Calculated properties

1. CsSrFe4As4 (P4/mmm): r2SCAN+rVV10 calculated band gap 0.00 eV [experimental value: band gap 0 eV (1144, a metal, no gap)]